[PBE+D3(BJ)] trigonal ordered HfS₁.₆Se₀.₄ in P3̄m1: mh* (harmonic average over directions) = 0.313 m_e
[GGA-PBEsol] cubic Y₃InC (yttrium indium carbide) in Pm3̄m, +2.4% biaxial strain in the (110) plane, other dimensions held: minimum optical phonon frequency ω_min at the Γ point (imaginary modes negative) = 85.21 cm^-1
[r²SCAN] monoclinic Ti₂Ni₂GeSi in P2₁/m, +1% biaxial strain in the (010) plane: strain energy per atom = 2.266 meV atom⁻¹, direction-averaged in-plane stress σip (positive for tension) = 2.759 GPa
[GGA-PBEsol] GeSi5 in P3m1: enthalpy of formation = 0.01 eV atom⁻¹
[r²SCAN] orthorhombic WTi₃Si₄ (tungsten titanium silicide) in Pmm2, at 8 GPa: near-Fermi-level density of states (DOS, window half-width ≈ 0.2 eV) = 0.415 states/eV per atom
[PET-OMat-S (machine-learned potential)] trigonal In₃PAsSb in P3m1: G_VRH = 21.50 GPa, Young's modulus (Voigt–Reuss–Hill average) = 55.64 GPa, C11 = 76.91 GPa, C12 = 29.73 GPa, C13 = 26.36 GPa, C33 = 86.40 GPa
[GGA-PBEsol] orthorhombic Ag₅CuSn₂ intermetallic in Pmm2, -1.5% biaxial strain in the (001) plane: unit cell dimension a = 4.641 angstrom, lattice constant b = 5.735 angstrom, lattice parameter c = 5.209 angstrom, density ρ = 10.06 g/cm3, mean nearest-neighbour distance = 2.836 angstrom, shortest Ag–neighbor distance in the first coordination shell = 2.803 angstrom
[HSE06@PBE] chalcopyrite ZnSiAs₂ in I4̄2d, -3% biaxial strain in the (100) plane, other dimensions held: calculated minimum vertical band gap = 1.508 eV; vs experiment: unstrained ZnSiAs2 (chalcopyrite, I-42d): smallest direct gap = 2.12 eV (300 K, A transition, pseudodirect material)